Simulation summary

1. AsGa2In4P5 in #8: DFT-HSE06 (remark: doubtful: it includes the strain energy of another functional's geometry) alloy formation enthalpy from the Imm2 parent compounds In2GaP3 and In2GaAs3 -0.537 meV atom⁻¹
2. B8N5P3 in #8: GFN1-xTB (tight binding) B0 258 GPa
3. LuNaO2 in #141: SevenNet-0 (machine-learned potential) atomic volume 13.0 Å³ per atom
4. (11-20)-oriented ordered CdS0.8Se0.2 surface in #160, 8.5 Å slab: DFT-r2SCAN surface energy γ 0.42 J/m²